According to HISS, Hf-site vanadium in monoclinic HfO2 (net spin 2 μB at charge -1 and 3 μB at charge -2) has a mass-weighted displacement ΔQ between the charge states (-1/-2) of 2.06 amu^½ Å and a largest displacement of an atom between the charge states (-1/-2) of 0.21 Å.